{"compound": "Ni(CO) adsorbed on the (111) face of NiSi terminated by both nickel and silicon and already bearing 13.0 silicon adatoms per square nanometer", "system": "surface cell area 1.16 nm²", "method": "rev-vdW-DF2", "shortest Ni-Si distance (adsorbate Ni, surface Si) [Å]": 2.34, "d_min(Ni_ads-Ni_surf) [Å]": 2.66, "d(Ni–C) in the adsorbate [Å]": 1.78, "d(C–O) in the adsorbate [Å]": 1.15}